First-principles data

At the r2SCAN level, the strontium gold silicide SrAuSi in P213 shows a magnetic moment of 0.00 μB per atom.

According to PBE, LaPt3 intermetallic in Pm-3m has a ΔEf of -0.82 eV per atom.

At the r²SCAN+rVV10 level, caesium bismuthide (Cs3Bi) in Fm-3m shows a density of 5.15 g cm⁻³, an E_hull (compound itself excluded from the hull) of -108 meV/atom and an energy of cohesion of 1.76 eV per atom. Experimentally, it has a density of 4.92 g/cm³ (β).

At the r2SCAN level, the (10-11) surface of calcium platinum aluminum silicide CaPtAl4Si2 in P-3m1 shows a γ_surf of 1.20 J m-2.

At the VASP (PBEsol) level, a crystal of GaAs with zinc doping of 10^19.18 per cm³, thermally annealed at 450 °C following 750 °C growth at anion share 0.5 under hydrogen at 10^−1 bar shows a log10 of the p-type carrier density in 1/cm³ of 19.18, a common logarithm of the compensating charge per cubic centimetre of 13.33 and a μ − μ_sat of -0.652 eV.

According to PBEsol, 5 µm of 2H-BP, doped to 1e17 cm⁻³ has a ΔEf relative to the binaries of 7.2 meV/atom.

According to HSE06 with charge correction, with the valence edge from PBE+U shifted to HSE06, Ba in 6 nm of Ga24In12N36 has an energy level above the valence-band maximum (VBM) of 1.072 eV.

According to r2SCAN, SrCa2Pd intermetallic in Cmcm has a ΔEf of -0.39 eV per atom.

According to r²SCAN+U, NaFe2O4 in P-1 has a cell volume per atom of 11.9 Å³/atom.

At the r2SCAN level, K2YNpO6 in Fm-3m shows a density of 5.37 g cm⁻³, an E_hull (compound itself excluded from the hull) of 10 meV/atom and an energy of cohesion of 5.59 eV per atom.

According to our DFT code (PBE), the −2.4%-strained heterostructure on GaN with an 8 ML nitride barrier ordered Al/Al/Al/Ga/Al/Al/Ga/Al, Ti on top and In incorporated in channel monolayer 3 (remark: planes in order from the GaN) has a ns of 13.6 10¹²/cm², a mean barrier height ⟨ΦB⟩ of 1.47 eV, a depth of the electron gas of 5.99 Å and a subband spacing of 1.15 eV.

At the HSE06 level, samarium(III) oxide (Sm2O3) in Cmc21 (remark: 4f levels left out) shows a computed minimum vertical gap between the valence and conduction bands of 4.71 eV. In experiments on Sm2O3 (cubic, Ia-3), the band gap is 5.0 eV.

According to r²SCAN+rVV10, the strontium silver arsenide SrAgAs in P4/nmm has a magnetic moment of 0.00 μB per atom.

At the HSE06, with the vacuum from r²SCAN+rVV10 level, the (001) surface of niobium dioxychloride (NbO2Cl) in P21/m shows an ionisation potential at the HSE06 level of 9.14 eV and a hybrid-functional (HSE06) electron affinity at the most stable facet of 5.19 eV.

According to HSE06, the rubidium sodium holmium chloride Rb2NaHoCl6 in I4/m (remark: 4f levels left out) has a computed minimum vertical gap between the valence and conduction bands of 6.82 eV.

According to r2SCAN, AcAl4 in I4/mmm has a density of 4.96 g cm⁻³, an E_hull (compound itself excluded from the hull) of -22 meV/atom, an energy of cohesion of 3.93 eV per atom and an electronic density of states at the Fermi level N(EF) of 0.36 per eV per atom.

According to r2SCAN, Si:Ga (1 Ga added, 3 Si removed, geometry 998627) has a ΔE vs. initial structure of -0.62 eV.

At the r2SCAN level, BaHfCo4Si4 in P4/mmm shows a density of 7.02 g cm⁻³, an E_hull (compound itself excluded from the hull) of 50 meV/atom, an energy of cohesion of 5.11 eV per atom and an electronic density of states at the Fermi level N(EF) of 0.50 per eV per atom.

At the r2SCAN level, sodium lanthanum titanate (NaLaTi2O6) in P21/m shows a ΔEf of -3.29 eV per atom.

According to DD-r²SCANH with spin-orbit coupling, bismuth(III) arsenate (BiAsO4) in P21/c has a computed energy band gap of 5.13 eV.

At the r2SCAN level, Cs3ScV2O8 in P-3m1 shows a magnetic moment of 0.00 μB per atom.

At the evGW0 from r²SCAN level, strontium aluminum niobate (Sr2AlNbO6) in Fm-3m shows a minimum vertical QP gap in eigenvalue-only self-consistent GW with fixed W (evGW0) of 5.43 eV.

According to r2SCAN, the niobium gallium nitride Nb3GaN in Cmcm has a ΔEf of -0.81 eV per atom.

According to r2SCAN, trisodium vanadate (Na3VO4) in P-421c (no spin) has a computed energy band gap of 3.99 eV.

At the r2SCAN level, the potassium palladium arsenide K2Pd3As in P63/mmc shows a magnetic moment of 0.00 μB per atom.

According to HSE06, Ba11Te9Cl4 in R-3m has a computed energy band gap of 2.58 eV.

According to our DFT code (PBE), Al3Li with 3% Pt substituted for Al has a γ_APB (glide plane) of 130 mJ/m², an antiphase boundary energy γ_APB in the cross-slip plane of 57 mJ/m² and a relative lattice constant change Δa/a due to the solute of -0.598 %.

At the VASP (PBEsol, Makov-Payne) level, threefold-coordinated oxygen vacancy adjacent to Sn and Sr in HfO2 at Δμ(O) = −3 eV (remark: Fermi level 2 eV below the conduction edge) shows a formation energy E_f of 2.22 eV.

According to r2SCAN, CuNdOSe in P4/nmm has a bulk modulus B0 of 86 GPa.

According to r²SCAN+rVV10, SrGeTeO6 in P312 has a density of 5.31 g cm⁻³, an E_hull (compound itself excluded from the hull) of -54 meV/atom and an energy of cohesion of 4.88 eV per atom.

According to HSE06, orthorhombic dicalcium silicide has a computed minimum vertical gap between the valence and conduction bands of 0.71 eV. Experimentally, it has a band gap of 0.9 eV (298 K, from conductivity slope or optical absorption edge, not stated which).

According to r2SCAN, NaB2AsO6 in R-3 has a magnetic moment of 0.00 μB per atom.